Computed values

crystal & system & theory & remark & result \\
\hline
amorphous-phase InGaZnO$_4$ & O atom (bonded to 1 In, 1 Ga and 1 Zn; 2.87 Å from the defect) at interstitial H (charge -1; as H on metal; nearest metals Ga at 1.6 Å, Ga at 2.1 Å, Zn at 3.3 Å, In at 3.3 Å and Ga at 3.3 Å) & HSE06 on r²SCAN geometries & such values missed their lab check; a learned potential made the glass; usually not the lowest form at this charge & electric quadrupole coupling constant C_Q of the O-17 nucleus 5.03 MHz \\
a-In–Ga–Zn–O with cation ratio In:Ga:Zn = 3:1:1 & O atom (bonded to 2 In and 1 Ga; 2.79 Å from the defect) at an O vacancy holding one H (charge +1; as H on metal; the missing O was bonded to 3 In and 1 Ga; nearest metals Ga at 2.0 Å, In at 2.3 Å, In at 2.4 Å, In at 2.5 Å and In at 2.9 Å) & HSE06 on r²SCAN geometries & such values missed their lab check; a learned potential made the glass & electric quadrupole coupling constant C_Q of the O-17 nucleus 4.60 MHz \\
a-In-Zn-O (cation ratio In:Zn = 1:3) & O atom (bonded to 2 In and 2 Zn; 3.52 Å from the defect) at interstitial H (charge +1; as a hydroxyl; nearest metals Zn at 2.4 Å, Zn at 2.5 Å, Zn at 2.6 Å, In at 2.7 Å and Zn at 2.8 Å) & LAK on r²SCAN geometries & such values missed their lab check; a learned potential made the glass; includes a lasting rearrangement of the glass & electric quadrupole coupling constant C_Q of the O-17 nucleus 1.86 MHz \\
a-In–Ga–Zn–O with cation ratio In:Ga:Zn = 5:1:6 & O atom (bonded to 2 In and 1 Zn; 3.00 Å from the defect) at interstitial H (charge +1; as a hydroxyl; nearest metals Zn at 2.6 Å, In at 2.7 Å, In at 2.7 Å, In at 2.9 Å and Zn at 2.9 Å) & LAK on r²SCAN geometries & such values missed their lab check; a learned potential made the glass & electric quadrupole coupling constant C_Q of the O-17 nucleus 3.71 MHz \\
a-In–Ga–Zn–O with cation ratio In:Ga:Zn = 2:1:1 & O atom (bonded to 2 In and 1 Zn at 2.01 to 2.14 Å), pristine structure from quench run 6 & HSE06 on r²SCAN geometries & such values missed their lab check; a learned potential made the glass & electric quadrupole coupling constant C_Q of the O-17 nucleus -3.76 MHz \\
amorphous In-Ga-Zn oxide (In:Ga:Zn = 4:2:3) & O atom (neighbours Ga at 1.86 Å (which has 4 O), Zn at 1.92 Å (4 O), Zn at 2.05 Å (5 O); 2.64 Å from the defect) at an O vacancy holding one H (charge -1; as H on metal; the missing O was bonded to 1 In, 1 Ga and 1 Zn; nearest metals Zn at 1.8 Å, In at 1.8 Å, In at 2.8 Å, In at 2.9 Å and Ga at 3.1 Å) & LAK on r²SCAN geometries & such values missed their lab check; a learned potential made the glass; metals trap two of the electrons, and in HSE06 such forms are almost never as stable as charge +1; the sign means little, as η is near 1 & electric quadrupole coupling constant C_Q of the O-17 nucleus 5.09 MHz; η$_Q$ 0.91 \\
amorphous In-Zn oxide (In:Zn = 5:1) & O atom (bonded to 3 In and 1 Zn at 2.02 to 2.23 Å), defect-free, quenched sample 1 & r2SCAN & such values missed their lab check; a learned potential made the glass & electric quadrupole coupling constant C_Q of the O-17 nucleus -1.43 MHz; η$_Q$ 0.30 \\
a-In–Ga–Zn–O with cation ratio In:Ga:Zn = 3:1:2 & O atom (bonded to 2 In and 2 Zn; 3.30 Å from the defect) at an O vacancy (charge +2; the missing O was bonded to 1 In, 1 Ga and 2 Zn; nearest metals Zn at 2.0 Å, Zn at 2.3 Å, In at 2.6 Å, Ga at 2.6 Å and In at 3.3 Å) & r2SCAN & such values missed their lab check; a learned potential made the glass; the sign means little, as η is near 1 & electric quadrupole coupling constant C_Q of the O-17 nucleus 1.23 MHz; η$_Q$ 0.90 \\
amorphous In-Zn oxide (In:Zn = 1:1) & O atom (bonded to 3 In and 1 Zn; 2.72 Å from the defect) at interstitial H (charge +1; as a hydroxyl; nearest metals In at 2.3 Å, Zn at 2.5 Å, In at 2.6 Å, In at 2.6 Å and In at 2.9 Å) & LAK on r²SCAN geometries & such values missed their lab check; a learned potential made the glass & electric quadrupole coupling constant C_Q of the O-17 nucleus 1.51 MHz \\
a-In–Ga–Zn–O with cation ratio In:Ga:Zn = 4:1:1 & O atom (bonded to 3 In at 2.06 to 2.11 Å), pristine structure from quench run 3 & LAK on r²SCAN geometries & such values missed their lab check; a learned potential made the glass & electric quadrupole coupling constant C_Q of the O-17 nucleus 4.02 MHz \\
a-In–Ga–Zn–O with cation ratio In:Ga:Zn = 1:3:2 & O atom (bonded to 3 Ga and 1 Zn; to 2 Ga and 1 Zn without the defect; 1.85 Å from the defect) at an O vacancy (charge +2; the missing O was bonded to 3 Ga; nearest metals Ga at 1.9 Å, Ga at 1.9 Å, Ga at 2.4 Å, Zn at 2.7 Å and Zn at 3.1 Å) & HSE06 on r²SCAN geometries & such values missed their lab check; a learned potential made the glass & electric quadrupole coupling constant C_Q of the O-17 nucleus -3.18 MHz \\
a-In-Ga-O (cation ratio In:Ga = 1:1) & O atom (bonded to 2 In and 1 Ga at 1.90 to 2.06 Å), pristine structure from quench run 2 & r2SCAN & such values missed their lab check; a learned potential made the glass & electric quadrupole coupling constant C_Q of the O-17 nucleus 5.77 MHz; η$_Q$ 0.42 \\